Simulation summary

an adlayer of chd on Ru/Si-terminated CsCl-type RuSi(110) (1.7 nm² cell, chd: 1,3-cyclohexadiene) was studied in RPBE//rev-vdW-DF2 (remark: not checked against measurements), where its average binding energy per adsorbate at 0.6 per nm², with negative meaning bound equals -0.03 eV, its average binding energy per adsorbate at 1.2 per nm², with negative meaning bound equals 0.05 eV, its average binding energy per adsorbate at 1.8 per nm², with negative meaning bound equals 0.24 eV and its average binding energy per adsorbate at 2.4 per nm², with negative meaning bound equals 0.41 eV.
Within r²SCAN+rVV10, wurtzite GaN with compensating vacancies on 2.08% of the cation sites and compensating vacancies on 2.08% of the N sites (stress-free, Ga47N47 cell) (remark: not checked against measurements) is found to have a thickness-mode electromechanical coupling coefficient kt² of 1.6 %.
the appearance of H⁺ from gaseous CHBr under electron impact (co-products: CBr + 2 e⁻) was studied in r²SCAN-D4//ωB97X-D3(BJ) (remark: a ground state's spin is unsure), where its minimum energy thermochemically required for the reaction at 0 K equals 17.02 eV.
Within r²SCAN + SOC + Boltzmann transport with a constant mean free path, Rh2Ga9 (Pc) (r2SCAN structure, axes b < a < c) (remark: the same calculation in r2SCAN missed its lab check) is found to have a single-band carrier concentration at 295 K from the absolute value of the mean R_H of 8.34 ×10²² cm⁻³ and a μ_Hall/ℓ (T = 295 K, MFP ℓ in nm) of 0.244 cm2/V·s.
a-Al₂O₃/a-In₃GaZn₂O₈ interface with a nearby oxygen vacancy (interface 2, depth 0.6 Å into a-In₃GaZn₂O₈, CN(Al) = 1, CN(Ga) = 1, CN(In) = 1) was studied in TASK (remark: one site in one model; one charge is only metastable; the glass itself may hold the carrier; not converged with the cell's size; a lower structure may be missing; the same calculation in HSE06 missed its lab check), where its E(+2/+1) − E_V, with E_V of amorphous In₃GaZn₂O₈ equals 2.40 eV.
As on Ga's site in zinc-blende GaAs (F-43m) (charge +1, spin 1/2, about Td symmetry, nucleus: Ga with 4 As at 2.45 to 2.46 Å, 6.18 Å from the atom with the most spin, mean of 12 alike) was studied in HSE06, where its local spin population from Voronoi analysis equals 0.000 electrons.
the gas-phase dissociative ionization e⁻ + Co(CO)(NO)(CNMe) → Co(CO)(NO) + CNMe⁺ + 2 e⁻ (CNMe: methyl isocyanide) was studied in B2GP-PLYP-D3(BJ)//ωB97X-D3(BJ) (remark: not checked against measurements), where its minimum energy thermochemically required for the reaction at 0 K equals 12.96 eV.
An O atom (bonded to 1 In, 2 Ga and 1 Zn at 1.87 to 2.43 Å) in non-crystalline In–Ga–Zn oxide with [In]:[Ga]:[Zn] = 2:2:1 (quenched structure 6, no defects) was studied in HSE06 on r²SCAN geometries (remark: such values missed their lab check; a learned potential made the glass; the sign means little, as η is near 1), where its ¹⁷O quadrupole coupling C_Q (eQV_zz/h) equals -3.46 MHz.
Within PBEsol + non-self-consistent spin-orbit coupling on rescaled r²SCAN geometries, an isolated [100] wire in vacuum, 1.64 nm in diameter, of tantalum arsenide (TaAs) (I4₁md) (Ta₂₁As₂₁ per period, 42 atoms in total) (remark: partly reconstructed from the ideal cut; functionals differ widely on its moments; its moments gain little, and may vanish with more k-points) is found to have a DOS at E_F of 0.538 states/(eV atom).
Within r²SCAN ΔSCF, N on C's site next to interstitial H in 4H-SiC (P63mc) (4H polytype, charge 0, on the C site with 4 Si at 1.89 Å, atom: N with 4 Si at 1.84 to 1.93 Å, part of the defect) (remark: such values missed their lab check) is found to have a ΔE_B(N 1s) relative to N_C (q = +1) of -0.82 eV, a N 1s initial-state CLS vs. N_C (q = +1) of -0.84 eV and a N 1s XPS shift due to final-state effects (referenced to nitrogen substituting for carbon in the +1 charge state) of 0.02 eV.
2V_Se (adjacent, same sublayer) in free-standing monolayer 1T-ZrSe₂ was studied in r²SCAN+rVV10 + SOC (remark: a shallow level, mostly set by the cell's size; depends on the cell's size; such values missed their lab check), where its (+1/0) defect level above the top of the valence band equals 0.53 eV, its (+1/0) defect level below the bottom of the conduction band equals 0.16 eV and its defect level ε(+1/0) with respect to the vacuum level equals -5.30 eV.
Within ωB97M-V with measured sublimation enthalpies, IrH(PF₃)₄(g) + 9/2 N₂O(g) → Ir(s) + 4 POF₃(g) + 9/2 N₂(g) + 1/2 H₂O(g) (remark: this method missed its lab check) is found to have a heat of reaction at 298 K (ΔH) of -14.59 eV.
Within a collision-limit estimate on r²SCAN-D4//PBE0-D3(BJ), the gas-phase reaction MoCp(allyl)(CO)2 → MoCp(CO)2 + allyl (remark: not checked against measurements; a ground state's spin is unsure) is found to have an upper bound on log10(k∞/s⁻¹) at 200 °C of -14.2, an upper bound on log10(k∞/s⁻¹) at 300 °C of -8.1 and an upper bound on log10(k∞/s⁻¹) at 400 °C of -3.9.
Within r²SCAN+rVV10//rev-vdW-DF2, CH₂CN(CH₂)CH₂/NiSi₂(111) (Si-terminated) (remark: the same calculation in rev-vdW-DF2 missed its lab check) is found to have an E_f [CH₄(g)/NH₃(g)/H₂(g) reference] of 4.89 eV.
the reaction SiH2OH* → SiHOH* + H* on Ru(0001) was studied in RPBE//rev-vdW-DF2 (remark: not checked against measurements; a bond is so stretched that an adsorbate may be little more than its pieces), where its ΔE_rxn (species adsorbed separately) equals -0.30 eV.
Within r²SCAN ΔSCF on r²SCAN+rVV10 geometries, a C atom (bonded to 2 H and 2 C; C-C 1.51 to 1.52 Å) of intact adsorbed BuSH on clean (111) surface of rhodium (adsorbed at a surface density of 1.01 × 10¹⁴ per cm²) (remark: not checked against measurements; at best metastable, as a reacted form is lower) is found to have a core-level C 1s binding-energy shift (relative to C bonded to 2 H and 2 C in gaseous BuSH, 1.52 and 1.53 Å from its heavy neighbours, after adding the adsorbate-free surface's work function) of -0.75 eV, an initial-state part of the C 1s shift (relative to C bonded to 2 H and 2 C in gaseous BuSH, 1.52 and 1.53 Å from its heavy neighbours, after adding the adsorbate-free surface's work function) of 1.44 eV and a final-state (screening) part of the C 1s shift (relative to C bonded to 2 H and 2 C in gaseous BuSH, 1.52 and 1.53 Å from its heavy neighbours, after adding the adsorbate-free surface's work function) of -2.19 eV.
A vacancy of In next to a vacancy of P in zinc-blende InP (F-43m) (charge +1, spin 1/2, about Cs symmetry, nucleus: In with 4 P at 2.53 to 2.58 Å, 2.55 Å from the atom with the most spin, mean of 2 alike) was studied in DD-PBE0 on HSE06 geometries, where its local spin population from Voronoi analysis equals 0.007 electrons.
Within r²SCAN+rVV10 on rescaled rev-vdW-DF2 geometries, Cl in place of one Mo atom 2.3 Å below the stepped Mo(321) surface (remark: the same calculation in rev-vdW-DF2 missed its lab check on pure metals) is found to have an incorporation energy of Cl in place of Mo (Cl supplied by gaseous HCl minus ½ H₂, displaced atom going to crystalline Mo) of 4.17 eV and an energy change on moving the impurity to this site from an equivalent site 4.0 Å below the surface of 0.07 eV.
An O atom (bonded to 4 In; 3.20 Å from the defect) at interstitial H (charge +1; as a hydroxyl; nearest metals In at 2.5 Å, In at 2.7 Å, In at 2.8 Å, In at 2.8 Å and In at 2.9 Å) in In-Zn-O in the amorphous phase (In:Zn at. ratio 5:1) was studied in LAK on r²SCAN geometries (remark: such values missed their lab check; a learned potential made the glass), where its ¹⁷O quadrupole coupling C_Q (eQV_zz/h) equals -1.24 MHz.
the third transition state in the aqueous cleavage of the Si-O bond of Si(OH)F2-OSiH3 (a cluster model of SiO2) by H2F3⁻ (3 further explicit waters, etchant at 1 mol/L, associative path; at this point: Si-F forms and H transfer) was studied in ωB97M-V/SMD//B3LYP-D4, where its Wiberg bond order (WBO) of the silicon–oxygen bond to the leaving group equals 0.67, its net atomic charge of the silicon centre from intrinsic atomic orbitals equals 2.01 e, its leaving O atom charge (IAO) equals -1.03 e and its Wiberg bond index of the forming Si–F bond equals 0.06.
Within PBEsol ΔSCF on r²SCAN+rVV10 geometries, a Si atom (bonded to 2 N and 2 C) of intact adsorbed SiMe2(NMe2)2 on bare amorphous InGaZnO4 (coverage 0.86 per nm²) (remark: not checked against measurements; one small patch, and a learned potential made the glass) is found to have a change in Si 2p3/2 binding energy from that of Si bonded to 2 N and 2 C in bis(dimethylamino)dimethylsilane (BDMADMS) vapour of 1.86 eV.
Within PBE0-D3(BJ)//ωB97X-D3(BJ), the gas-phase oxidative addition RhCp(CO) + H2O → RhHCp(OH)(CO) (remark: the same calculation in ωB97M-V missed its lab check on transition metals' reaction enthalpies) is found to have a molar reaction enthalpy Δ_rH at T = 298 K of -38.4 kJ mol⁻¹.
Within CCSD(T)//PBE0-D3(BJ), the gas-phase reaction [CaF2]2 → 2 CaF2 (remark: not checked against measurements) is found to have a ΔH_diss(298 K) of 286.2 kJ mol⁻¹.
Within LDA, t-ZrO₂ (P42/nmc) (coherent with the (101) plane of the polar phase at +2% biaxial strain, in its own most stable orientation) (remark: not checked against measurements) is found to have a smallest pseudocubic lattice constant of 5.034 Å, a middle pseudocubic lattice parameter of 5.117 Å and a longest pseudocubic axis of 5.146 Å.